At the PBEsol level, MoNi (P4/mmm) (+1.6% biaxial (001) strain at constant perpendicular cell length) (remark: without LO-TO splitting) shows a highest Γ-point phonon frequency of 223 cm⁻¹.
According to Stillinger-Weber (force field), Cd3SSeTe (Imm2) (remark: without LO-TO splitting) has a highest Γ-point phonon frequency of 363 cm⁻¹.
At the PBEsol level, Ga2AlNAs2 (I-4m2) (remark: without LO-TO splitting) shows a highest Γ-point phonon frequency of 456 cm⁻¹.
According to rigid-ion Morse (force field), ordered Mg0.2Zn0.8O (I-4) (remark: without LO-TO splitting) has a highest Γ-point phonon frequency of 603 cm⁻¹.